Simulation summary

According to PBE, LaPb3 [Pm-3m] (remark: doubtful: the k-mesh, or the interpolation on it, may be too coarse) has a mean density of states in a window of roughly ±0.2 eV centred on EF of 0.639 states/eV per atom and a mean magnitude of the group velocity on the Fermi surface of 5.196 10⁵ m/s. According to LDA, Pt3Ni3Ge2Si [Pm] has a mean density of states in a window of roughly ±0.2 eV centred on EF of 0.259 states/eV per atom. At the PBE+D3(BJ) level, SrGa4 [I4/mmm] shows a mean density of states in a window of roughly ±0.2 eV centred on EF of 0.210 states/eV per atom. At the LDA level, α-Ti [P63/mmc] shows a mean density of states in a window of roughly ±0.2 eV centred on EF of 1.056 states/eV per atom. At the LDA level, ZrNiSi2 [Pmn21] ((001) plane strained biaxially by -1.6%) shows a mean density of states in a window of roughly ±0.2 eV centred on EF of 0.297 states/eV per atom, an energy relative to the unstrained structure of 6.939 meV/atom and a mean in-plane stress σ∥ (positive = tensile) of -4.987 GPa. At the r2SCAN level, B1 zirconium(IV) carbide (under uniaxial strain of +4.5% in the [001] direction, other dimensions fixed) shows a mean density of states in a window of roughly ±0.2 eV centred on EF of 0.136 states/eV per atom. According to PBEsol, CrPbO4 [Cmmm] ((001) plane strained biaxially by -0.5%) has a mean density of states in a window of roughly ±0.2 eV centred on EF of 0.433 states/eV per atom, an electron spin polarization in an energy window around EF of 97.01 %, a largest local spin magnetic moment μ_spin of 1.987 μB, an energy relative to the unstrained structure of 0.657 meV/atom and a mean in-plane stress σ∥ (positive = tensile) of -1.270 GPa. According to PBE, AuCuCd2Pb2 [F222] (remark: doubtful) has a mean density of states in a window of roughly ±0.2 eV centred on EF of 0.349 states/eV per atom. At the LDA level, argentous fluoride [Pm-3m] (remark: doubtful) shows a mean density of states in a window of roughly ±0.2 eV centred on EF of 0.148 states/eV per atom. At the PBE level, RuNiAl2 [P4/mmm] (+0.8% uniaxial strain parallel to [001]) shows a mean density of states in a window of roughly ±0.2 eV centred on EF of 0.359 states/eV per atom, a mean magnitude of the group velocity on the Fermi surface of 5.233 10⁵ m/s, an energy relative to the unstrained structure of 0.628 meV/atom and an axial stress under uniaxial loading (tensile positive) of 1.958 GPa. According to LDA, WHfCAl [R3m] (lattice parameters set to WTiCAl values) has a mean density of states in a window of roughly ±0.2 eV centred on EF of 0.466 states/eV per atom and a mean magnitude of the group velocity on the Fermi surface of 3.944 10⁵ m/s. At the r2SCAN level, ordered NiGe0.25Si0.75 [Amm2] ((001) plane strained biaxially by -0.75%) shows a mean density of states in a window of roughly ±0.2 eV centred on EF of 0.275 states/eV per atom, an energy relative to the unstrained structure of 1.253 meV/atom and a mean in-plane stress σ∥ (positive = tensile) of -2.223 GPa. At the optB88-vdW level, Zn5Sn [R32] (remark: doubtful: the cells may differ in a second way, such as a distortion that only some of them made, so their differences needn't come from the stated change) shows a mean density of states in a window of roughly ±0.2 eV centred on EF of 0.235 states/eV per atom. At the PBEsol level, Ti2Ag [I4/mmm] ((001) plane strained biaxially by +2%) shows a mean density of states in a window of roughly ±0.2 eV centred on EF of 0.569 states/eV per atom, a mean magnitude of the group velocity on the Fermi surface of 3.731 10⁵ m/s, an energy relative to the unstrained structure of 2.713 meV/atom and a mean in-plane stress σ∥ (positive = tensile) of 1.486 GPa. According to PBE, Li2PtCd [F-43m] (lattice parameters set to Li2PtGa values) has a mean density of states in a window of roughly ±0.2 eV centred on EF of 0.280 states/eV per atom, a mean magnitude of the group velocity on the Fermi surface of 8.669 10⁵ m/s, a C11 of 126.5 GPa, a C12 of 129.3 GPa and a C44 of 41.40 GPa. At the PBE level, elemental iron [Fm-3m] (remark: doubtful) shows a mean density of states in a window of roughly ±0.2 eV centred on EF of 1.608 states/eV per atom, a mean magnitude of the group velocity on the Fermi surface of 3.771 10⁵ m/s, a VRH shear modulus G of 175.3 GPa, a Young's modulus (Voigt–Reuss–Hill average) of 436.3 GPa, a C11 of 425.5 GPa and a C12 of 214.0 GPa. As measured, Fe (Im-3m) has a shear modulus of 83 GPa (298 K) and a Young's modulus of 197 GPa (refined iron). At the LDA (VWN) level, TiIrO4 [Cmmm] (under uniaxial strain of +1.5% in the [001] direction, other dimensions fixed) shows a mean density of states in a window of roughly ±0.2 eV centred on EF of 0.376 states/eV per atom. At the WC level, ReZn [Pm-3m] (lattice parameters set to MnZn values) shows a mean density of states in a window of roughly ±0.2 eV centred on EF of 0.709 states/eV per atom and a mean magnitude of the group velocity on the Fermi surface of 6.413 10⁵ m/s. At the WC level, rhodium aluminide [P63/mmc] shows a mean density of states in a window of roughly ±0.2 eV centred on EF of 0.620 states/eV per atom. At the PBEsol level, MgY4ScOs2 [R-3m] shows a mean density of states in a window of roughly ±0.2 eV centred on EF of 0.850 states/eV per atom. According to PBEsol, C15 TaV2 ((001) plane strained biaxially by -3%) has a mean density of states in a window of roughly ±0.2 eV centred on EF of 1.123 states/eV per atom, an energy relative to the unstrained structure of 21.40 meV/atom and a mean in-plane stress σ∥ (positive = tensile) of -8.872 GPa. At the LDA level, ScP2S4Cl [P4/mmm] shows a mean density of states in a window of roughly ±0.2 eV centred on EF of 0.290 states/eV per atom. At the PBEsol level, Cu4In [P-6m2] (lattice parameters set to Ag4In values) shows a mean density of states in a window of roughly ±0.2 eV centred on EF of 0.390 states/eV per atom. According to r2SCAN+rVV10, titanium disulphide [P-3m1] ((0001) plane strained biaxially by -2.4%) has a mean density of states in a window of roughly ±0.2 eV centred on EF of 0.101 states/eV per atom, an energy relative to the unstrained structure of 13.83 meV/atom and a mean in-plane stress σ∥ (positive = tensile) of -4.570 GPa.